First-principles data

* Cd4TeSeS2 (I-42m), electrons: HSE06 with spin–orbit coupling Seebeck coefficient at 900 K (doping 1e+18 per cm³) -388 μV/K, Seebeck coefficient at 900 K (doping 1e+19 per cm³) -201 μV/K, Seebeck coefficient at 900 K (doping 1e+20 per cm³) -71 μV/K
* SrSc2S4 (Pnma), holes: HSE06 with spin–orbit coupling Seebeck coefficient at 900 K (doping 1e+18 per cm³) 661 μV/K, Seebeck coefficient at 900 K (doping 1e+19 per cm³) 463 μV/K, Seebeck coefficient at 900 K (doping 1e+20 per cm³) 273 μV/K, Seebeck coefficient at 900 K (doping 1e+21 per cm³) 121 μV/K
* Ca2AlTaO6 (P21/c), holes: r2SCAN with spin–orbit coupling Seebeck coefficient at 900 K (doping 1e+18 per cm³) 900 μV/K, Seebeck coefficient at 900 K (doping 1e+19 per cm³) 702 μV/K, Seebeck coefficient at 900 K (doping 1e+20 per cm³) 504 μV/K, Seebeck coefficient at 900 K (doping 1e+21 per cm³) 306 μV/K
* Al2SnO4 (Ama2), electrons: HSE06 with spin–orbit coupling Seebeck coefficient at 900 K (doping 1e+18 per cm³) -711 μV/K, Seebeck coefficient at 900 K (doping 1e+19 per cm³) -513 μV/K, Seebeck coefficient at 900 K (doping 1e+20 per cm³) -317 μV/K, Seebeck coefficient at 900 K (doping 1e+21 per cm³) -132 μV/K
* Rb2Hg2PdCl8 (C2/m), electrons: HSE06 with spin–orbit coupling Seebeck coefficient at 900 K (doping 1e+18 per cm³) -741 μV/K, Seebeck coefficient at 900 K (doping 1e+19 per cm³) -543 μV/K, Seebeck coefficient at 900 K (doping 1e+20 per cm³) -344 μV/K, Seebeck coefficient at 900 K (doping 1e+21 per cm³) -136 μV/K
* Au2TeS (Cm), electrons: HSE06 with spin–orbit coupling Seebeck coefficient at 900 K (doping 1e+18 per cm³) -32 μV/K, Seebeck coefficient at 900 K (doping 1e+19 per cm³) -38 μV/K, Seebeck coefficient at 900 K (doping 1e+20 per cm³) -87 μV/K, Seebeck coefficient at 900 K (doping 1e+21 per cm³) -59 μV/K
* Al(OH)2Br·2H2O (C2/c), electrons: r2SCAN with spin–orbit coupling Seebeck coefficient at 900 K (doping 1e+18 per cm³) -532 μV/K, Seebeck coefficient at 900 K (doping 1e+19 per cm³) -335 μV/K, Seebeck coefficient at 900 K (doping 1e+20 per cm³) -154 μV/K
* BiInS2 (C2/m), holes: HSE06 with spin–orbit coupling Seebeck coefficient at 900 K (doping 1e+18 per cm³) 23 μV/K, Seebeck coefficient at 900 K (doping 1e+19 per cm³) 24 μV/K, Seebeck coefficient at 900 K (doping 1e+20 per cm³) 35 μV/K, Seebeck coefficient at 900 K (doping 1e+21 per cm³) 22 μV/K